Computed values

- ordered Ge1.25Si0.75C (Pm, monoclinic): PET-MAD-S 1.6 (machine-learned potential) bulk modulus 124 GPa
- Ge3CSi4O16 (C2, monoclinic): MACE-MPA-0 (machine-learned potential) bulk modulus 28 GPa
- La2Zn6SnGe2 (Amm2, orthorhombic): PET-OMat-S (machine-learned potential) bulk modulus 66 GPa
- Co3NiH4 (Pm-3m, cubic): PET-OMat-S (machine-learned potential) bulk modulus 206 GPa